| compound | system | theory | remark | Hf 4f7/2 binding energy shift relative to the substrate peak [eV] |
|---|---|---|---|---|
| amorphous HfO2 with 6.7 F per nm² | surface Hf atom (bonded to 3 O and 3 F, and to S of the adsorbate; 2.7 Å below the adsorbate-free surface's top heavy atom) beside intact adsorbed EtSH, coverage 0.84 per nm² | HSE06 ΔSCF on r²SCAN+rVV10 geometries | its lab check passed, but had no case like this; one small patch, and a learned potential made the glass; the surface is metastable, as it has a lower form; less sure for a transition metal in a compound | 0.65 |